Computed values

1. FeGaAl [#107]: DFT (PBEsol) unit cell dimension a 3.013 angstrom, unit cell dimension c 8.250 angstrom, crystal density 6.763 g/cm^3, avg. NN distance r_NN 2.490 angstrom, mean Ga–neighbor distance (14 nearest neighbors) 2.712 angstrom
2. Pb5C4Ge [#119], +1% biaxial strain in the (001) plane, other dimensions held: PET-OMat-S (machine-learned potential) min. optical phonon freq. at Γ (imag. as negative) 36.31 1/cm
3. TaTi3Ge2 [I4mm]: PET-OMAD-S (machine-learned potential) ΔH_f -0.59 eV/atom
4. MgMoN2 [#186]: RPA@r2SCAN (remark: doubtful: it includes the strain energy of another functional's geometry) ΔH_f -0.60 eV/atom
5. In2Ga2S3Se [#160], +2% biaxial strain in the (0001) plane, other dimensions held: HSE06+D3(BJ) calculated band gap 1.37 eV
6. BeHg2Zn2Se5 [#119]: HSE06 hybrid DFT (remark: without LO-TO splitting) highest-frequency Γ mode without LO–TO splitting 479 1/cm
7. La2ScInN [#123]: DFT (PBEsol) (remark: doubtful: the cell and its end members may not have kept one structure) E_mix (ref. Sc3InN and La3InN, both Pm-3m) 86.75 meV atom⁻¹
8. Ca2C3 [#58]: vdW-DF3-opt1 ΔH_f -0.22 eV/atom
9. rock-salt TiC [Fm-3m], +1% uniaxial strain along [111]: r2SCAN meta-GGA min. optical phonon freq. at Γ (imag. as negative) 502.4 1/cm
10. CaIn2O4 [Cmcm]: GW (G0W0@r2SCAN) calculated band gap 3.27 eV [experiment: CaIn2O4 (Pnma): band gap 3.2 eV (powder, approximate, RuO2-loaded photocatalyst)]
11. CuHgInTe3 [Cm]: r2SCAN meta-GGA min. optical phonon freq. at Γ (imag. as negative) 28.17 1/cm, orientation-averaged phonon thermal conductivity at 300 K 1.952 W/(m K), average lattice thermal conductivity of the isotopically pure crystal at 300 K 1.960 W/(m K)
12. NaYSeTe [#24], +1.6% biaxial strain in the (001) plane: HSE06 hybrid DFT calculated lowest direct bandgap 3.071 eV
13. Ba2Mg [#139], on the lattice of Ba2Al: PET-MAD-S 1.6 (machine-learned potential) min. optical phonon freq. at Γ (imag. as negative) 50.99 1/cm
14. CdZnTe2 [#26], +4.5% shear strain between [100] and [001]: Stillinger-Weber (force field) E_strained − E_unstrained 3.551 meV atom⁻¹, shear stress σ_s 0.828 GPa
15. Li2Cu2TiS4 [I-42m]: evGW0@r2SCAN calculated lowest direct bandgap 3.452 eV
16. MoN2 [P-6m2], at 5 GPa: DFT (PBEsol) cell volume per atom 9.2 Å³ per atom
17. Ga7P3As2Sb2 [#160]: DFT (PBEsol) ΔH_f -0.25 eV/atom
18. Ba4RhAsBrCl [P2/m]: HSE06 hybrid DFT (remark: doubtful: it includes the strain energy of another functional's geometry) E_mix (ref. Ba4RhAsBr2 and Ba4RhAsCl2, both P2/m) -1.413 meV atom⁻¹
19. Mg2Ga2S2Se3 [#164]: MGGAC effective mass of electrons 0.23 m_0
20. In4NAs3 [#38]: HSEsol cell volume per atom 24.0 Å³ per atom
21. delta-AuSn [P63/mmc]: RPA@r2SCAN ΔH_f -0.11 eV/atom [experiment: formation enthalpy -31 kJ/mol (nickel arsenide structure)]
22. Ca3NBi [P63/mmc]: r2SCAN meta-GGA ΔH_f -1.17 eV/atom
23. Mo3SnS7Se [#156]: rVV10 ΔH_f -0.66 eV/atom
24. CrCo3Ni [#8]: HSE12s (remark: doubtful: it relaxed to a cell whose proportions differ from the given one's by over 8%) near-Fermi-level density of states (DOS, window half-width ≈ 0.4 eV) 0.227 states/eV per atom, spin polarisation of the electronic states near the Fermi level 25.72 %, maximum atom-resolved spin moment 3.804 μ_B